Computed values

Task: estimate the ωB97M-V/C-PCM//B3LYP-D4 result for the reaction of HF with the arsenic-doped oxide model cluster SiF3-OAs(OH)2 in water that breaks the Si–O bond (with 3 extra explicit water molecules and 1 M etchant, via an associative route) (remark: this method missed its lab check; the change with temperature is unreliable).
Answer: log10 of the reaction rate per bond in 1/s from the Eyring equation at 80 °C with 1 M etchant 4.3

Q: What does LC-ωPBE-D3(BJ)/SMD//B3LYP-D4 give for the aqueous oxidation of the Si-H bond of Si(SiH3)(NH2)(OH)-H (a cluster model of silicon with nitrogen) by peracetic acid (3 extra explicit H2O, [etchant] = 1 M, multistep oxidation pathway) (remark: this method missed its lab check; the change with temperature is unreliable; probably overstates the barrier, as another protonated group would leave first)?
A: The log10 of the reaction rate per bond in 1/s from the Eyring equation at 80 °C with 1 M etchant is 2.1.

Task: estimate the LC-ωPBE-D3(BJ)/SMD//B3LYP-D4 result for Si–Si oxidation in SiH2(OH)–Si(SiH3)3 (Si cluster model) by CH3COOOH(aq) (3 extra explicit H2O, [etchant] = 1 M, multistep oxidation pathway) (remark: this method missed its lab check; the change with temperature is unreliable).
Answer: log10 of the reaction rate per bond in 1/s from the Eyring equation at 80 °C with 1 M etchant -2.9

Q: What does LC-ωPBE-D3(BJ)/SMD//B3LYP-D4 give for Si-Ge bond breaking by HF2⁻(aq) in SiGe modeled as a SiH2(OH)-Ge(GeH3)3 cluster (with 3 extra explicit water molecules and 1 M etchant, via an associative route) (remark: this method missed its lab check; the change with temperature is unreliable; ωB97M-V's barriers for Ge and SiGe are far above those from measured etch rates)?
A: The log10 of the reaction rate per bond in 1/s from the Eyring equation at 80 °C with 1 M etchant is 2.2.

Q: What does r2SCAN-D4/SMD//B3LYP-D4 give for B–O bond cleavage in B(OH)2-OSi(OH)3 (a borosilicate glass cluster model) by OH⁻ in aqueous solution (with 3 extra explicit water molecules and 1 M etchant, via an associative route) (remark: this method missed its lab check; the change with temperature is unreliable)?
A: The log10 of the reaction rate per bond in 1/s from the Eyring equation at 80 °C with 1 M etchant is 6.5.

Task: estimate the r2SCAN-D4/SMD//B3LYP-D4 result for the aqueous-phase reaction of HF, aided by H3O⁺, with the silicon nitride model compound Si(NH2)2(OH)-NHSiH3 to break the Si–N bond (associative mechanism, 3 additional explicit waters, preformed etchant complex at 1 mol/L) (remark: this method missed its lab check; the change with temperature is unreliable; probably overstates the barrier, as another protonated group would leave first; ωB97M-V's Si-N barriers are far below those from measured etch rates).
Answer: log10 of the Eyring rate constant per bond (s⁻¹) at 80 °C and 1 M preassociated etchant 8.3

Q: What does ωB97M-V/C-PCM//B3LYP-D4 give for the aqueous cleavage of the Si-O bond of Si((CH2)3NH2)(OH)2-OSiH3 (a cluster model of a low-k film or a silane's monolayer) by F⁻ (3 further explicit waters, etchant at 1 mol/L, associative path) (remark: this method missed its lab check; the change with temperature is unreliable)?
A: The log10 of the reaction rate per bond in 1/s from the Eyring equation at 80 °C with 1 M etchant is 0.9.

Task: estimate the LC-ωPBE-D3(BJ)/SMD//B3LYP-D4 result for the aqueous cleavage of the Ge-Te bond of GeH2(OH)-TeGeH3 (a cluster model of GeTe) by H3PO4 (3 further explicit waters, etchant at 1 mol/L, direct path with no adduct) (remark: this method missed its lab check; the change with temperature is unreliable; the vibrations don't confirm a saddle).
Answer: log10 of the reaction rate per bond in 1/s from the Eyring equation at 80 °C with 1 M etchant 0.1 and log10 of the reaction rate per bond in 1/s from the Eyring equation at 160 °C with 1 M etchant 0.3

Task: estimate the PBE0-D3(BJ)/SMD//B3LYP-D4 result for the Hf–O bond-breaking reaction between HF2⁻ and HfF3-OSi(OH)3 (hafnium silicate in the cluster approximation) under aqueous conditions (3 added explicit waters, c(etchant) = 1 mol/L, via initial addition of the new group to the metal) (remark: this method missed its lab check; the change with temperature is unreliable; the metal has fewer neighbors than in many solids, so may react far more easily than its film; the metal may hold too few waters; ωB97M-V's barriers on metals are below measured ones; forms with a further bridge, which can be much lower, were left out).
Answer: log10 of the reaction rate per bond in 1/s from the Eyring equation at 80 °C with 1 M etchant 5.6

Q: What does r2SCAN-D4/SMD//B3LYP-D4 give for the aqueous cleavage of the Al-O bond of [Al(OH)3-OSi(OH)3]⁻ (a cluster model of a silicate of Al) by water (hydrolytic cleavage in neat water with 3 additional explicit waters) (remark: this method missed its lab check; the change with temperature is unreliable; the metal has fewer neighbors than in many solids, so may react far more easily than its film; the metal may hold too few waters; ωB97M-V's barriers on metals are below measured ones; forms with a further bridge, which can be much lower, were left out)?
A: The log10 k (Eyring, per bond, k in s⁻¹, 80 °C, pure water) is 4.5 and the log10 k (Eyring, per bond, k in s⁻¹, 160 °C, pure water) is 4.1.

Task: estimate the LC-ωPBE-D3(BJ)/SMD//B3LYP-D4 result for the aqueous cleavage of the Sn-O bond of Sn(OH)3-OSn(OH)3 (a cluster model of SnO2) by H2PO4⁻ (3 further explicit waters, etchant at 1 mol/L, a path on which the metal first binds the new group) (remark: this method missed its lab check; the change with temperature is unreliable; the metal has fewer neighbors than in many solids, so may react far more easily than its film; the metal may hold too few waters; ωB97M-V's barriers on metals are below measured ones; forms with a further bridge, which can be much lower, were left out).
Answer: log10 of the reaction rate per bond in 1/s from the Eyring equation at 80 °C with 1 M etchant 6.2 and log10 of the reaction rate per bond in 1/s from the Eyring equation at 160 °C with 1 M etchant 7.3

Task: estimate the LC-ωPBE-D3(BJ)/SMD//B3LYP-D4 result for the aqueous cleavage of the Ge-Ge bond of GeH(GeH3)(OH)-GeH3 (a cluster model of germanium) by F⁻ (3 further explicit waters, etchant at 1 mol/L, direct path with no adduct) (remark: this method missed its lab check; the change with temperature is unreliable; ωB97M-V's barriers for Ge and SiGe are far above those from measured etch rates).
Answer: log10 of the reaction rate per bond in 1/s from the Eyring equation at 80 °C with 1 M etchant -9.1

Q: What does DLPNO-CCSD(T)/CBS//B3LYP-D4 plus ωB97M-V/SMD solvation give for Si–O bond scission in Si(OH)F2-OSiH3, a molecular model of SiO2, via acidic hydrolysis with H3O⁺ in water (with 3 extra explicit water molecules and 1 M etchant, via an associative route) (remark: this method missed its lab check; the change with temperature is unreliable; probably too high, as the hydronium must stay beside the bond)?
A: The log10 of the reaction rate per bond in 1/s from the Eyring equation at 80 °C with 1 M etchant is -1.1 and the log10 of the reaction rate per bond in 1/s from the Eyring equation at 160 °C with 1 M etchant is -0.5.

Task: estimate the ωB97M-V/C-PCM//B3LYP-D4 result for Ga–N bond cleavage in GaCl2(H2O)-NH2 (a cluster model of GaN) by HF in aqueous solution (3 added explicit waters, c(etchant) = 1 mol/L, via initial addition of the new group to the metal) (remark: this method missed its lab check; the change with temperature is unreliable; the metal has fewer neighbors than in many solids, so may react far more easily than its film; the metal may hold too few waters; ωB97M-V's barriers on metals are below measured ones).
Answer: log10 of the reaction rate per bond in 1/s from the Eyring equation at 80 °C with 1 M etchant 4.6

Q: What does r2SCAN-D4/SMD//B3LYP-D4 give for the aqueous cleavage of the Si-O bond of SiH2(OH)-OSiH3 (a cluster model of hydrogen silsesquioxane) by acid hydrolysis with H3O⁺ (3 further explicit waters, etchant at 1 mol/L, associative path) (remark: this method missed its lab check; the change with temperature is unreliable; probably too high, as the hydronium must stay beside the bond)?
A: The log10 of the reaction rate per bond in 1/s from the Eyring equation at 80 °C with 1 M etchant is -0.1 and the log10 of the reaction rate per bond in 1/s from the Eyring equation at 160 °C with 1 M etchant is 0.6.

Q: What does r2SCAN-D4/SMD//B3LYP-D4 give for the oxidation of the Ge–Sn linkage in the GeSn model compound Ge(OH)3–SnH3 with AcOOH in H2O (3 extra explicit H2O, [etchant] = 1 M, multistep oxidation pathway) (remark: this method missed its lab check; the change with temperature is unreliable; B3LYP-D4 and ωB97M-V disagree, so the saddle may be misplaced)?
A: The log10 of the reaction rate per bond in 1/s from the Eyring equation at 80 °C with 1 M etchant is -0.9.

Task: estimate the r2SCAN-D4/SMD//B3LYP-D4 result for Si–N bond cleavage by HF2⁻ at Si(NH2)2-NH in the Si(NH2)2NH(SiH2NH)2 ring (silicon nitride cluster model) in aqueous solution (with 3 extra explicit water molecules and 1 M etchant, via an associative route) (remark: this method missed its lab check; the change with temperature is unreliable; ωB97M-V's Si-N barriers are far below those from measured etch rates).
Answer: log10 of the reaction rate per bond in 1/s from the Eyring equation at 80 °C with 1 M etchant 6.2

Q: What does ωB97M-V/C-PCM//B3LYP-D4 give for the aqueous cleavage of the Si-O bond of Si(C3H7)(OH)2-OSiH3 (a cluster model of a low-k film or a silane's monolayer) by HF with H3O⁺ (associative mechanism, 3 additional explicit waters, preformed etchant complex at 1 mol/L) (remark: this method missed its lab check; the change with temperature is unreliable)?
A: The log10 of the Eyring rate constant per bond (s⁻¹) at 80 °C and 1 M preassociated etchant is 1.6.

Q: What does LC-ωPBE-D3(BJ)/SMD//B3LYP-D4 give for HF-assisted hydrolysis of the Si–N bond in the silicon nitride cluster model Si(NHSiH3)3-NH2 in aqueous solution (with 3 extra explicit water molecules and 1 M etchant, via an associative route) (remark: this method missed its lab check; the change with temperature is unreliable; ωB97M-V's Si-N barriers are far below those from measured etch rates)?
A: The log10 of the reaction rate per bond in 1/s from the Eyring equation at 80 °C with 1 M etchant is 1.4.

Q: What does PBE0-D3(BJ)/SMD//B3LYP-D4 give for the aqueous cleavage of the Ge-O bond of GeH3-OH by H2O2 (keeping its O-O bond) (with 3 extra explicit water molecules and 1 M etchant, via an associative route) (remark: this method missed its lab check; the change with temperature is unreliable)?
A: The log10 of the reaction rate per bond in 1/s from the Eyring equation at 80 °C with 1 M etchant is -0.6.

Q: What does r2SCAN-D4/SMD//B3LYP-D4 give for Si–F hydrolysis of Si(OH)3-F (aqueous, NH3-assisted) (with 3 extra explicit water molecules and 1 M etchant, via an associative route) (remark: this method missed its lab check; the change with temperature is unreliable)?
A: The log10 of the reaction rate per bond in 1/s from the Eyring equation at 80 °C with 1 M etchant is 6.6.

Q: What does r2SCAN-D4/SMD//B3LYP-D4 give for the wet-chemical oxidation of SiGe by aqueous peracetic acid as modeled at the Si-H bond of the Si(GeH3)F2-H cluster (3 extra explicit H2O, [etchant] = 1 M, multistep oxidation pathway) (remark: this method missed its lab check; the change with temperature is unreliable)?
A: The log10 of the reaction rate per bond in 1/s from the Eyring equation at 80 °C with 1 M etchant is 7.8.

Q: What does PBE0-D3(BJ)/SMD//B3LYP-D4 give for aqueous H2O2/F⁻ oxidation of the Si-Ge bond in a SiH2(GeH3)-GeH3 cluster representing SiGe (stepwise oxidation mechanism, with 3 additional explicit waters, etchant as a preformed complex at 1 M) (remark: this method missed its lab check; the change with temperature is unreliable; ωB97M-V's barriers for Ge and SiGe are far above those from measured etch rates)?
A: The log10 of the Eyring rate constant per bond (s⁻¹) at 80 °C and 1 M preassociated etchant is -2.4.

Task: estimate the PBE0-D3(BJ)/SMD//B3LYP-D4 result for the H3PO4-assisted Si-O hydrolysis step in aqueous etching of SiO2 (modeled by the SiF3-OSi(OH)2F cluster) (with 3 extra explicit water molecules and 1 M etchant, via an associative route) (remark: this method missed its lab check; the change with temperature is unreliable; rough, as its top isn't a saddle).
Answer: log10 of the reaction rate per bond in 1/s from the Eyring equation at 80 °C with 1 M etchant 5.4 and log10 of the reaction rate per bond in 1/s from the Eyring equation at 160 °C with 1 M etchant 4.6